Simulation summary

formula  symmetry  system  theory  result  lab value
Hg1 O8 W2 Zn3  P1  -  DFT (r2SCAN)  volume 14.0 Å³/atom  -
Mo1 Ni3  Pm-3n  -  rSCAN  energy relative to the I4/mmm structure 23.52 meV/atom  -
Mo5 Nb1 W2  I4/mmm  -  WC  density of states within about 0.2 eV of the Fermi level 0.537 states/eV per atom  -
Mo6 Nb1 Ta1 Ti4  Cm  -  SOGGA  volume 15.7 Å³/atom  -
W2Cu3Zn  P4/mmm  on the lattice of W2Ir3Zn  hybrid DFT (HSE06)  calculated band gap 0.00 eV  -
As1 Ba1 Mo1 O6  P312  -  hybrid DFT (HSE06)  largest spin moment on one atom 0.608 μB  -
Au1 Fe2 Zn1  P4/mmm  -  hybrid DFT (HSE06)  transverse speed of sound in a polycrystal 2.286 km/s; elastic Debye temperature 312.0 K  -
CaPd3Au2  P6/mmm  -  DFT (PBEsol)  resistivity times mean free path, ρλ (in the basal plane) 16.63 10⁻¹⁶ Ω m²; resistivity times mean free path, ρλ (along c) 11.28 10⁻¹⁶ Ω m²; Poisson's ratio (Hill average) 0.322; longitudinal speed of sound in a polycrystal 4.219 km/s; transverse speed of sound in a polycrystal 2.161 km/s; elastic Debye temperature 272.6 K  -
Al1 In2 Y3  P4/mmm  -  hybrid DFT (HSE06)  lowest optical phonon at the zone centre (negative if imaginary) 68.62 cm⁻¹  -
MgZnTe2  R3m  -  DFT (PBEsol)  lowest optical phonon at the zone centre (negative if imaginary) 37.26 cm⁻¹  -
w-indium nitride  -  shear strain of +1.8% between the [1-100] and [11-20] directions  hybrid DFT (HSE06)  calculated smallest direct gap 0.648 eV  unstrained InN (P63mc): band gap 0.7 eV (300 K, direct)
Ca1 Mg2 P2  P-3m1  uniaxially strained by -2.4% along [0001]  DFT (r2SCAN)  lowest optical phonon at the zone centre (negative if imaginary) 173.2 cm⁻¹; mean lattice thermal conductivity at 300 K 9.823 W/(m K); lattice thermal conductivity across the c axis at 300 K 10.02 W/(m K); lattice thermal conductivity along the c axis at 300 K 9.431 W/(m K); mean lattice thermal conductivity at 300 K with a single isotope of each element 10.12 W/(m K)  -